Simulation summary

CsNb4S4Ta26 (I4/mmm)
functional: r2SCAN
bulk modulus: 112 GPa

radium hafnium oxide (RaHfO<sub>3</sub>) (#221)
functional: r2SCAN
shear modulus G: 108 GPa
modulus of elasticity: 267 GPa

ErRu3Si2 (Imma), compare: mixture
functional: LDA against the same mixture
LDA energy relative to the mixture of competing phases: 93 meV per atom

olivine-type CaGeMnO<sub>4</sub>
functional: r2SCAN
largest atomic magnetic moment: 4.14 μB
μ<sub>0M</sub>: 0.00 T
ferromagnetic stabilization energy relative to the lowest competing magnetic order: -24 meV per magnetic atom